DFT results

Formula, System, Functional, Remark, Result
two-atom system of uncharged Br and Ag in free space, "most stable electronic state found, E = 0 for the dissociated atoms", scalar-relativistic PBE0, not checked against measurements, E_int at R = 0.3 Å 9959.4 eV; E_int at R = 0.35 Å 6714.3 eV; E_int at R = 0.4 Å 4758.3 eV; E_int at R = 0.45 Å 3366.1 eV; E_int at R = 0.5 Å 2405.0 eV; E_int at R = 0.6 Å 1333.4 eV
the aqueous cleavage of the Si-Si bond of Si(OH)F2-SiH3 (a cluster model of silicon) by water, "3 further explicit waters, in pure water, associative path", PBE0-D3(BJ)/SMD//B3LYP-D4, this method missed its lab check, activation free energy at 25 °C (largest rise from the reactants or any earlier minimum) 90.3 kJ mol⁻¹; log10 of the per-bond transition state theory rate in s⁻¹ at 25 °C in pure H2O -3.0